Relaxed structures from a DFT study of an ordered monolayer of the carboxylic acid C13H23F3O2 (R-COOH → RCOO* + ½ H2, R = 12,12,12-trifluorododecyl) on bare Rh(111)

They can include metastable forms, forms that only their symmetry keeps from distorting, and reference structures, such as a clean host or a free molecule. Many lattices were held, and may come from another functional. Learned potentials proposed many of the starting structures, and made any amorphous part.

A slab (26 C, 6 F, 44 H, 4 O and 28 Rh atoms), relaxed in rev-vdW-DF2 with the first 14 atoms held:
108
Lattice="-6.6964 -6.9591 0 4.0178 -2.3197 0 0 0 42" pbc="T T F"
Rh -2.678 -7.732 1
Rh -4.018 -5.413 1
Rh -1.339 -5.413 1
Rh -2.679 -3.093 1
Rh 0 -3.093 1
Rh 2.679 -3.093 1
Rh 1.339 -0.773 1
Rh -5.357 -6.186 3.187
Rh -2.678 -6.186 3.187
Rh 0 -6.186 3.187
Rh -1.339 -3.866 3.187
Rh 1.339 -3.866 3.187
Rh 0 -1.546 3.187
Rh 2.679 -1.546 3.187
Rh -1.341 -6.966 5.346
Rh 0.001 -4.632 5.345
Rh -4.024 -6.955 5.38
Rh -2.68 -4.634 5.358
Rh -1.351 -2.313 5.396
Rh 1.335 -2.316 5.363
Rh -0.002 -0.011 5.384
Rh -2.661 -7.715 7.487
Rh -1.351 -5.401 7.471
Rh -0.02 -3.1 7.494
Rh -5.348 -7.728 7.579
Rh -4.008 -5.404 7.578
Rh -2.689 -3.092 7.603
Rh 2.67 -3.094 7.591
O -4.071 -5.166 9.644
O 1.501 -0.922 9.641
O 0.877 -5.406 9.663
O 2.609 -2.909 9.66
C 0.143 -6.328 10.157
C 2.07 -1.9 10.23
H -1.712 -6.115 11.082
C -0.654 -6.041 11.41
H -0.57 -3.883 11.36
C 2.078 -1.884 11.746
H -5.407 -6.844 11.855
H -0.509 -6.881 12.11
C -0.408 -4.7 12.088
H 2.94 -2.481 12.091
H 1.171 -2.436 12.056
H -3.674 -6.939 12.166
C -4.636 -7.446 12.368
H 0.647 -4.632 12.409
H -2.388 -4.553 12.939
C -1.338 -4.527 13.29
H -1.215 -2.368 13.422
H -1.778 -7.834 13.932
C -4.913 -7.482 13.872
H -1.227 -5.396 13.968
H 0.842 -1.078 14.05
C -1.105 -3.247 14.089
H -4.12 -8.054 14.394
H -4.086 -5.543 14.39
C -5.041 -6.094 14.499
H -0.06 -3.227 14.453
H 0.916 -5.422 14.908
C -2.058 -3.113 15.277
H 2.112 -3.283 15.505
H -1.972 -4.015 15.914
H -2.355 -6.492 15.984
C -5.446 -6.126 15.972
H -6.389 -6.696 16.077
C 2.208 -4.191 16.132
H -0.667 -6.489 16.514
H -0.762 -1.881 16.493
C -1.615 -7.057 16.585
H -4.687 -6.685 16.554
H 0.216 -4.061 16.97
C 1.264 -4.088 17.33
H 1.421 -1.945 17.615
H 1.349 -5.008 17.941
C -2.078 -7.105 18.04
H -3.023 -7.678 18.103
H -3.023 -5.156 18.079
C 1.528 -2.87 18.216
H -1.341 -7.674 18.641
H -1.342 -5.154 18.633
H 2.583 -2.89 18.557
C -2.287 -5.73 18.676
H -0.448 -2.767 19.094
C 0.606 -2.8 19.433
H 0.747 -0.662 19.768
H 0.703 -3.733 20.021
C -2.761 -5.835 20.124
H -3.703 -6.414 20.159
H -3.716 -3.894 20.261
C 0.89 -1.599 20.338
H -2.029 -6.426 20.701
H 1.948 -1.616 20.654
C -2.973 -4.492 20.818
H -2.03 -3.918 20.813
H -1.075 -1.526 21.289
C -0.011 -1.6 21.573
F -2.565 -8.515 21.925
H 0.105 -2.532 22.145
H -4.447 -5.169 22.271
C -3.454 -4.697 22.258
F -0.327 -4.808 22.38
C 0.267 -0.473 22.531
H -2.774 -5.361 22.815
F -5.149 -7.459 23.008
C 0.45 -5.743 23.045
F -2.367 -2.812 23.266
F 3.454 -2.804 23.604
F -0.133 -5.932 24.26

A slab (26 C, 6 F, 44 H, 4 O and 28 Rh atoms), relaxed in rev-vdW-DF2 with the first 14 atoms held:
108
Lattice="-6.6964 -6.9591 0 4.0178 -2.3197 0 0 0 42" pbc="T T F"
Rh -2.678 -7.732 1
Rh -4.018 -5.413 1
Rh -1.339 -5.413 1
Rh -2.679 -3.093 1
Rh 0 -3.093 1
Rh 2.679 -3.093 1
Rh 1.339 -0.773 1
Rh -5.357 -6.186 3.187
Rh -2.678 -6.186 3.187
Rh 0 -6.186 3.187
Rh -1.339 -3.866 3.187
Rh 1.339 -3.866 3.187
Rh 0 -1.546 3.187
Rh 2.679 -1.546 3.187
Rh -1.346 -6.965 5.342
Rh 0.011 -4.637 5.348
Rh -4.013 -6.971 5.38
Rh -2.677 -4.63 5.35
Rh -1.333 -2.316 5.357
Rh 1.347 -2.306 5.383
Rh 4.011 -2.324 5.405
Rh -3.991 -5.387 7.475
Rh -1.338 -5.407 7.495
Rh -0.014 -3.103 7.479
Rh -5.364 -7.718 7.585
Rh -2.665 -7.709 7.581
Rh -2.689 -3.104 7.582
Rh 2.651 -3.113 7.589
O -2.266 -7.69 9.636
O -5.309 -7.429 9.642
O 2.473 -3.313 9.662
O -2.658 -2.981 9.661
C -5.593 -6.301 10.174
C 1.874 -4.279 10.236
H -3.863 -5.982 11.276
C -4.944 -6.03 11.514
H -1.22 -6.212 11.589
C 1.703 -4.215 11.739
H 0.628 -4.006 11.913
H 2.429 -2.198 11.931
H -5.068 -6.929 12.145
H -2.14 -2.909 12.144
C -1.355 -7.086 12.252
H -0.387 -1.113 12.317
C 2.563 -3.169 12.439
H -2.431 -7.139 12.491
H -3.495 -4.494 13.287
C -0.55 -6.902 13.541
H -0.864 -4.771 13.794
C 2.22 -3.05 13.923
H 1.14 -2.818 14.03
H -3.805 -7.967 14.14
H -4.655 -5.5 14.16
C -0.972 -5.702 14.388
H 2.369 -4.028 14.422
H -2.583 -9.175 14.562
H -2.047 -5.785 14.633
C 3.033 -1.982 14.649
H 0.908 -5.483 15.438
C -0.166 -5.577 15.683
H -0.472 -3.457 16.016
C 2.66 -1.836 16.122
H 1.571 -1.639 16.205
H -3.437 -6.725 16.309
H -0.263 -6.521 16.257
C -0.588 -4.409 16.575
H 2.835 -2.798 16.643
H -2.181 -7.885 16.769
C -3.27 -7.685 16.837
H -1.665 -4.496 16.81
H 1.286 -4.234 17.641
C 0.21 -4.329 17.877
H -0.101 -2.219 18.25
C -3.668 -7.532 18.302
H -4.758 -7.335 18.366
H 0.103 -5.287 18.426
H -3.062 -5.462 18.514
H -3.504 -8.495 18.827
C -0.209 -3.179 18.795
H -1.823 -6.634 18.991
C -2.911 -6.427 19.037
H -1.284 -3.274 19.037
H 1.677 -3.04 19.84
C 0.602 -3.118 20.089
H 0.303 -1.003 20.443
C -3.345 -6.299 20.495
H -4.427 -6.067 20.536
H 0.485 -4.068 20.645
H -2.694 -4.255 20.794
H -3.22 -7.277 20.993
C 0.21 -1.953 21.002
H -1.488 -5.474 21.243
C -2.569 -5.241 21.277
H -0.848 -2.051 21.296
H 2.15 -1.773 21.973
C 1.092 -1.9 22.251
F -6.052 -6.515 22.554
C -3.032 -5.16 22.734
H -4.103 -4.91 22.796
H 1.016 -2.834 22.83
F -2.406 -2.87 22.943
C 0.753 -0.783 23.203
H -2.894 -6.123 23.252
C -2.292 -4.116 23.523
F -0.946 -4.378 23.591
F -0.432 -0.967 23.845
F -4.986 -7.577 24.161
F -2.745 -4.004 24.797

A slab (26 C, 6 F, 44 H, 4 O and 28 Rh atoms), relaxed in rev-vdW-DF2 with the first 14 atoms held:
108
Lattice="-6.6964 -6.9591 0 4.0178 -2.3197 0 0 0 42" pbc="T T F"
Rh -2.678 -7.732 1
Rh -4.018 -5.413 1
Rh -1.339 -5.413 1
Rh -2.679 -3.093 1
Rh 0 -3.093 1
Rh 2.679 -3.093 1
Rh 1.339 -0.773 1
Rh -5.357 -6.186 3.187
Rh -2.678 -6.186 3.187
Rh 0 -6.186 3.187
Rh -1.339 -3.866 3.187
Rh 1.339 -3.866 3.187
Rh 0 -1.546 3.187
Rh 2.679 -1.546 3.187
Rh -1.34 -6.96 5.342
Rh -2.674 -4.631 5.343
Rh -4.012 -6.969 5.375
Rh 0.008 -4.63 5.362
Rh -1.328 -2.324 5.392
Rh 1.341 -2.311 5.39
Rh -0.001 -0.001 5.364
Rh -3.994 -5.394 7.471
Rh -1.348 -5.416 7.489
Rh 2.688 -3.083 7.494
Rh -5.361 -7.714 7.597
Rh -2.669 -7.715 7.569
Rh -2.69 -3.106 7.56
Rh 0.01 -3.099 7.615
O -2.332 -7.668 9.628
O -2.811 -3.048 9.624
O -5.357 -7.398 9.668
O 0.362 -3.255 9.7
C -5.651 -6.264 10.182
C 0.982 -4.246 10.207
H -3.951 -5.768 11.265
H -1.303 -1.655 11.296
C -5.015 -5.951 11.517
H -1.59 -6.195 11.62
C 1.644 -4.108 11.559
H 1.074 -2.056 11.873
H -5.019 -6.869 12.128
H -2.423 -2.768 12.065
C -1.557 -7.077 12.286
C 1.193 -2.976 12.472
H -2.599 -7.279 12.592
H 0.202 -3.203 12.907
H 3.184 -2.463 13.121
H -3.682 -4.245 13.18
C -0.699 -6.773 13.513
C 2.221 -2.758 13.585
H -1.323 -4.709 13.736
H -5.114 -7.718 14.126
H -4.645 -5.36 14.147
H 2.423 -3.721 14.097
C -1.192 -5.608 14.371
C 1.824 -1.716 14.627
H -2.195 -5.84 14.778
H 0.757 -5.019 15.089
H 0.89 -2.031 15.132
H -2.846 -8.137 15.157
C -0.229 -5.291 15.514
C -3.781 -8.434 15.67
H -0.894 -3.259 15.877
H -0.052 -6.214 16.104
H -4.371 -6.418 16.186
H 3.148 -2.428 16.186
C -0.692 -4.182 16.457
C -4.15 -7.372 16.704
H -1.659 -4.462 16.919
H 1.294 -3.597 17.081
H -5.091 -7.66 17.213
H -2.114 -6.865 17.241
C 0.334 -3.887 17.551
C -3.061 -7.135 17.749
H -0.294 -1.86 17.995
H 0.547 -4.822 18.108
H -3.618 -5.099 18.228
H -2.851 -8.084 18.284
C -0.092 -2.803 18.541
C -3.426 -6.052 18.761
H -1.054 -3.088 19.011
H 1.914 -2.272 19.155
H -4.384 -6.315 19.252
H -1.403 -5.542 19.346
C 0.954 -2.557 19.628
C -2.356 -5.835 19.829
H 0.358 -0.529 20.102
H 1.152 -3.504 20.165
H -2.152 -6.792 20.342
H -2.907 -3.808 20.358
C 0.541 -1.482 20.635
C -2.758 -4.782 20.862
H -0.414 -1.764 21.11
H -4.136 -7.901 21.269
H -3.729 -5.055 21.306
H -0.742 -4.313 21.572
C 1.607 -1.274 21.712
C -1.718 -4.633 21.973
F -1.754 -8.301 22.17
H 1.81 -2.21 22.257
H -1.558 -5.591 22.496
F 1.656 -4.7 22.462
C -5.473 -7.21 22.748
C -2.119 -3.629 23.022
F 0.115 -0.61 23.457
F -4.473 -6.976 23.639
F -3.269 -3.98 23.669
F -1.158 -3.448 23.963

A slab (13 C, 3 F, 22 H, 2 O and 16 Rh atoms), relaxed in rev-vdW-DF2 with the first 8 atoms held:
56
Lattice="-2.6785 -4.6394 0 4.0178 -2.3197 0 0 0 42" pbc="T T F"
Rh 1.339 -5.413 1
Rh 0 -3.093 1
Rh 2.679 -3.093 1
Rh 1.339 -0.773 1
Rh -1.339 -3.866 3.187
Rh 1.339 -3.866 3.187
Rh 0 -1.547 3.187
Rh 2.679 -1.547 3.187
Rh 0.013 -4.65 5.357
Rh -1.327 -2.327 5.362
Rh 1.352 -2.325 5.354
Rh 0.001 -0.001 5.396
Rh 0.011 -3.1 7.477
Rh 1.347 -0.779 7.5
Rh 1.341 -5.411 7.596
Rh 2.676 -3.093 7.583
O 2.691 -3.323 9.645
O 1.595 -5.319 9.667
C 2.304 -4.402 10.209
H 0.674 -1.402 11.324
C -1.254 -2.325 11.633
H -0.938 -3.383 11.679
H 3.518 -2.673 12.115
C -0.129 -1.393 12.085
H 1.884 -4.568 12.301
H -0.352 -5.41 13.133
H 0.851 -2.825 13.379
C 0.449 -1.795 13.442
C -1.126 -5.492 13.923
H -1.542 -4.473 14.049
H -0.357 -1.834 14.202
H 1.378 -4.843 14.942
H 2.652 -2.305 15.09
C 2.211 -1.299 15.228
C 0.609 -4.976 15.73
H 0.163 -3.975 15.888
H 1.434 -1.418 16.01
H -0.903 -1.989 16.771
H -2.269 -4.115 16.852
C 1.284 -5.443 17.019
C 2.34 -4.471 17.547
H 1.875 -3.48 17.719
H 0.514 -5.599 17.8
H -0.535 -3.616 18.657
H 0.825 -1.507 18.676
C -1.019 -2.638 18.837
C 0.007 -1.657 19.404
H 2.218 -5.147 19.596
H 3.556 -2.989 19.553
F -0.077 -5.519 20.511
H 1.115 -3.111 20.6
C 0.585 -2.153 20.732
C 1.556 -1.191 21.362
H -0.215 -2.328 21.471
F -1.702 -4.636 21.695
F 2.117 -1.693 22.497

A slab (13 C, 3 F, 22 H, 2 O and 16 Rh atoms), relaxed in rev-vdW-DF2 with the first 8 atoms held:
56
Lattice="2.6785 4.6394 0 -5.3571 0 0 0 0 42" pbc="T T F"
Rh -2.679 1.546 1
Rh 0 1.546 1
Rh -1.339 3.866 1
Rh 1.339 3.866 1
Rh -4.018 0.773 3.187
Rh -1.339 0.773 3.187
Rh -2.679 3.093 3.187
Rh 0 3.093 3.187
Rh -2.679 0 5.397
Rh -1.35 2.314 5.36
Rh 1.331 2.316 5.368
Rh 2.668 4.633 5.361
Rh -0.015 1.54 7.491
Rh -1.337 3.868 7.502
Rh -2.679 1.552 7.59
Rh 1.343 3.866 7.601
O -2.914 1.637 9.651
O 1.316 3.618 9.671
C -3.653 2.52 10.205
H -3.933 0.089 11.384
H 0.07 2.272 11.49
C 1.172 2.22 11.591
C -3.775 0.862 12.157
H 1.445 3.052 12.265
H -2.688 0.855 12.368
H -0.289 0.507 13.174
H -1.606 3.007 13.222
C -4.564 0.505 13.417
C -1.507 3.785 14.005
H -4.428 1.29 14.187
H -0.435 3.791 14.288
H 1.936 3.385 14.929
H -2.059 1.257 15.029
C -2.351 3.394 15.218
C -1.977 2.036 15.811
H -2.259 4.174 15.999
H -0.91 2.049 16.112
H -3.902 1.632 16.716
H 0.113 4.139 16.852
C -2.835 1.644 17.014
C -2.461 0.291 17.619
H -2.751 2.428 17.793
H -1.389 0.301 17.901
H -1.69 4.551 18.577
H -0.42 2.417 18.791
C -0.617 4.579 18.849
C -0.215 3.249 19.49
H -3.195 0.746 19.599
H 0.873 3.25 19.672
F -0.729 0.629 20.72
H -2.038 2.948 20.666
C -0.947 3.011 20.813
C -0.522 1.747 21.507
H -0.762 3.84 21.517
F 0.814 1.741 21.822
F -1.206 1.531 22.664

A slab (13 C, 3 F, 22 H, 2 O and 16 Rh atoms), relaxed in rev-vdW-DF2 with the first 8 atoms held:
56
Lattice="-2.6785 -4.6394 0 4.0178 -2.3197 0 0 0 42" pbc="T T F"
Rh 1.339 -5.413 1
Rh 0 -3.093 1
Rh 2.679 -3.093 1
Rh 1.339 -0.773 1
Rh -1.339 -3.866 3.187
Rh 1.339 -3.866 3.187
Rh 0 -1.547 3.187
Rh 2.679 -1.547 3.187
Rh -2.675 -4.637 5.354
Rh 0.016 -4.644 5.386
Rh -1.335 -2.326 5.364
Rh 1.337 -2.326 5.359
Rh 2.685 -3.082 7.494
Rh 1.342 -0.799 7.492
Rh 1.348 -5.427 7.588
Rh 0.004 -3.09 7.566
O -0.169 -3.045 9.631
O 1.577 -5.567 9.673
C -1.291 -3.197 10.227
H -0.746 -5.496 11.347
C -1.215 -3.404 11.72
H 0.295 -0.58 11.967
C -1.331 -4.9 12.074
H -0.243 -3.016 12.059
H 1.999 -5.149 12.213
H 2.035 -2.671 13.166
C -0.816 -5.179 13.489
H 0.262 -4.933 13.53
C 1.657 -1.982 13.949
H 0.573 -2.187 14.042
H -1.305 -4.492 14.208
H 2.345 -4.449 14.974
H 3.44 -2.161 15.16
C 2.349 -2.306 15.273
C 2.074 -3.726 15.769
H 0.987 -3.854 15.935
H 2.029 -1.58 16.047
H -1.257 -3.908 16.8
H -0.098 -1.662 16.866
C 2.832 -4.076 17.049
C -1.489 -3.157 17.581
H 1.442 -5.571 17.774
H 2.594 -3.331 17.834
H -0.761 -5.648 18.689
H 0.374 -3.407 18.655
C -0.712 -3.484 18.856
C -1.028 -4.868 19.426
H -2.113 -4.963 19.598
H -0.927 -2.718 19.622
F 2.335 -2.862 20.5
H 0.814 -5.078 20.582
C -0.277 -5.118 20.737
C 2.091 -1.81 21.366
H -0.522 -4.347 21.485
F 0.78 -1.929 21.736
F 2.844 -2.042 22.478

A slab (13 C, 3 F, 22 H, 2 O and 20 Rh atoms), relaxed in rev-vdW-DF2 with the first 10 atoms held:
60
Lattice="-5.3571 -4.6394 0 4.0178 -2.3197 0 0 0 42" pbc="T T F"
Rh -1.339 -5.413 1
Rh -2.679 -3.093 1
Rh 0 -3.093 1
Rh 2.679 -3.093 1
Rh 1.339 -0.773 1
Rh -4.018 -3.866 3.187
Rh -1.339 -3.866 3.187
Rh 1.339 -3.866 3.187
Rh 0 -1.547 3.187
Rh 2.679 -1.547 3.187
Rh -1.343 -2.322 5.339
Rh -0.012 -4.653 5.371
Rh -5.348 -4.641 5.386
Rh -2.681 -4.648 5.37
Rh 1.338 -2.319 5.356
Rh -2.672 -3.072 7.512
Rh -0.004 -3.098 7.516
Rh 2.674 -3.132 7.495
Rh -1.34 -5.404 7.598
Rh 1.341 -0.783 7.58
O 1.534 -1.006 9.637
O -1.55 -5.544 9.665
C -2.684 -5.795 10.2
H 1.82 -3.609 10.891
H 0.631 -2.479 11.539
C 2.668 -1.743 11.595
C 1.645 -2.883 11.709
H -1.668 -6.735 11.81
H -2.92 -5.581 12.322
H -3.285 -3.085 12.333
H -0.367 -4.236 13.068
C 1.704 -3.608 13.052
C 0.635 -4.696 13.18
H -1.311 -1.74 13.186
H -4.38 -4.905 13.838
H 1.588 -2.878 13.878
C -3.313 -3.137 14.506
H -1.384 -6.018 14.622
H -2.321 -3.622 14.598
C -4.41 -4.189 14.683
H 0.648 -4.733 15.345
H -0.038 -2.09 15.397
C -4.302 -4.954 16.002
H -3.319 -5.464 16.053
H 2.977 -3.154 16.134
C -0.06 -1.341 16.214
H -4.311 -4.236 16.843
H -1.035 -3.868 17.018
C 0.029 -2.053 17.564
H -2.071 -2.584 17.658
H 1.011 -2.559 17.651
C -1.089 -3.074 17.786
H 0.006 -1.3 18.373
F -2.055 -5.756 18.54
C -1.001 -3.7 19.18
H -0.029 -4.198 19.325
F -3.33 -4.202 19.418
C -2.061 -4.733 19.457
H -1.094 -2.929 19.963
F -1.918 -5.306 20.686

A slab (13 C, 3 F, 22 H, 2 O and 20 Rh atoms), relaxed in rev-vdW-DF2 with the first 10 atoms held:
60
Lattice="-5.3571 -4.6394 0 4.0178 -2.3197 0 0 0 42" pbc="T T F"
Rh -1.339 -5.413 1
Rh -2.679 -3.093 1
Rh 0 -3.093 1
Rh 2.679 -3.093 1
Rh 1.339 -0.773 1
Rh -4.018 -3.866 3.187
Rh -1.339 -3.866 3.187
Rh 1.339 -3.866 3.187
Rh 0 -1.547 3.187
Rh 2.679 -1.547 3.187
Rh -2.686 -4.641 5.34
Rh -0.001 -4.628 5.368
Rh -1.338 -2.318 5.362
Rh 1.339 -2.333 5.395
Rh 4.009 -2.324 5.36
Rh -3.995 -5.391 7.508
Rh -1.34 -5.409 7.516
Rh -2.696 -3.112 7.498
Rh -0.005 -3.098 7.6
Rh 2.69 -3.087 7.582
O 2.795 -3.259 9.644
O -0.256 -3 9.671
C -0.859 -2.017 10.224
H -2.163 -2.816 11.64
C -1.251 -2.186 11.677
H 1.831 -2.571 11.782
H -5.05 -4.484 11.945
H -0.48 -2.79 12.182
C 2.474 -3.203 12.417
C 3.717 -2.417 12.836
H -2.538 -5.089 12.91
H 1.895 -3.445 13.325
H -0.095 -4.783 13.454
H 0.333 -0.737 13.48
C -2.01 -5.78 13.594
C -0.826 -5.062 14.238
H -2.741 -6.036 14.388
H -1.791 -3.126 14.369
H -0.294 -5.764 14.911
H 0.661 -2.794 14.875
C -1.235 -3.817 15.028
C -0.055 -3.087 15.666
H -1.95 -4.114 15.822
H -0.898 -1.092 15.791
H 0.49 -3.786 16.326
H 1.546 -0.983 16.442
C -0.44 -1.841 16.465
H -1.214 -2.1 17.212
C 0.76 -1.225 17.185
H -1.317 -6.149 17.312
H 1.198 -1.982 17.862
C -4.935 -4.607 17.987
H -2.889 -3.844 18.006
C -3.7 -4.074 18.717
F -0.378 -4.104 18.707
H 3.647 -2.518 18.72
H -3.307 -4.821 19.426
C 0.066 -5.138 19.507
F 1.194 -4.683 20.126
F -0.886 -5.306 20.474

A slab (13 C, 3 F, 22 H, 2 O and 20 Rh atoms), relaxed in rev-vdW-DF2 with the first 10 atoms held:
60
Lattice="-5.3571 -4.6394 0 4.0178 -2.3197 0 0 0 42" pbc="T T F"
Rh -1.339 -5.413 1
Rh -2.679 -3.093 1
Rh 0 -3.093 1
Rh 2.679 -3.093 1
Rh 1.339 -0.773 1
Rh -4.018 -3.866 3.187
Rh -1.339 -3.866 3.187
Rh 1.339 -3.866 3.187
Rh 0 -1.547 3.187
Rh 2.679 -1.547 3.187
Rh 1.337 -2.314 5.34
Rh -1.34 -6.951 5.363
Rh -2.667 -4.636 5.391
Rh -0.002 -4.642 5.362
Rh -1.352 -2.327 5.366
Rh 0.008 -3.065 7.496
Rh 2.675 -3.094 7.516
Rh 1.333 -0.801 7.509
Rh -1.339 -5.426 7.593
Rh -2.678 -3.087 7.585
O -2.88 -2.948 9.645
O -1.138 -5.369 9.667
C -0.002 -5.169 10.217
H 0.3 -2.623 11.123
H 1.8 -3.525 11.384
C 0.016 -4.71 11.658
C 0.778 -3.379 11.777
H -1.023 -4.616 12.01
H -3.495 -3.161 12.268
H 1.455 -0.843 12.712
H 2.793 -1.965 12.988
C 0.846 -2.862 13.212
C 1.793 -1.671 13.365
H -0.167 -2.588 13.567
H 1.191 -3.679 13.879
H -2.597 -3.859 14.414
H -1.395 -5.145 14.596
C 1.924 -1.185 14.809
C -2.351 -4.762 15.007
H 0.948 -0.797 15.165
H 2.158 -2.053 15.458
H -0.082 -3.791 16.199
H -1.217 -2.435 16.191
C -2.143 -4.381 16.472
C -0.992 -3.398 16.693
H -3.079 -3.96 16.89
H -1.941 -5.3 17.055
H 1.391 -2.64 17.856
H 0.313 -1.236 17.953
C -0.686 -3.153 18.172
C 0.514 -2.231 18.389
H -0.495 -4.126 18.664
H -1.579 -2.733 18.674
F -2.183 -6.337 19.493
F -3.461 -4.566 19.704
C 0.849 -2.082 19.875
C 2.053 -1.217 20.134
H 1.063 -3.067 20.325
H 0.008 -1.641 20.432
F -2.991 -5.793 21.463
